Simulation summary

Calculations on the band of the O-H stretch of hydrogen-bonded OH bonded to Si (the higher in wavenumber of 2 such; one mode per cell) at the reacting site after the step O-H* + RuCpEt(CO)2 → O-Ru(C5H5)(CO)2* + C2H6 on low-cristobalite SiO2(101) (single-silanol coverage: 4.9 nm⁻²) (supercell cross-section 1.6 nm²) with r²SCAN+rVV10 (remark: the product may have lower forms) yield an average length of the stretching bonds of 0.972 Å, a Cartesian harmonic force constant k coupling the two atoms along their bond of 45.4 eV/Å² and a hydrogen-to-oxygen distance in the hydrogen bond of 2.18 Å. Calculations on F adsorbed on W(100) (F coverage 1.2 atoms/nm², lowest-energy site) with BEEF-vdW on rescaled rev-vdW-DF2 geometries (remark: the same calculation in rev-vdW-DF2 missed its lab check on pure metals) yield a F adsorption energy relative to gas-phase HF − ½ H2, negative when exothermic of -1.80 eV. Calculations on a Ga atom (with a share of the trapped electrons; neighbours O at 1.88, 1.89 and 1.89 Å; nearest metal In at 2.75 Å; 1.5 Å from the defect) at an O vacancy (charge 0; the missing O was bonded to 2 In and 1 Ga; nearest metals Ga at 1.5 Å, In at 1.6 Å, In at 2.3 Å, In at 3.2 Å and In at 3.5 Å) in a-In–Ga–Zn–O with cation ratio In:Ga:Zn = 10:1:1 with LAK ΔSCF on r²SCAN geometries (remark: not checked against measurements; a learned potential made the glass) yield a Ga 2p chemical shift in binding energy, referenced to the average of all Ga sites in the defect-free film of 0.02 eV. Calculations on the gas-phase oxidative addition MoCl4 + Cl2 → MoCl6 with r²SCAN-D4//ωB97X-D3(BJ) (remark: the same calculation in ωB97M-V missed its lab check on transition metals' reaction enthalpies) yield an enthalpy change of the reaction at 298 K of -128.3 kJ mol⁻¹.